Compound, Symmetry, Case, Theory, Remark, Result
trigonal Ag2CuAl, P3m1, at 2.5 GPa, GGA-PBEsol, "doubtful: the k-mesh, or the interpolation on it, may be too coarse", DOS within ~0.2 eV of E_F 0.199 states/eV per atom; ⟨v_F⟩ 10.42 10⁵ m/s
orthorhombic PtNiGe2, Pmc21, +1.2% biaxial strain in the (001) plane, GGA-PBEsol, -, DOS within ~0.2 eV of E_F 0.294 states/eV per atom; direction-averaged in-plane stress σ_ip (positive for tension) 2.132 GPa
PtNi3GeSi3, Pm, +1.6% biaxial strain in the (001) plane, r²SCAN, -, DOS within ~0.2 eV of E_F 0.283 states/eV per atom
tetragonal Pb2HfTaO6, P4/mmm, -, GGA-PBEsol, -, DOS within ~0.2 eV of E_F 0.327 states/eV per atom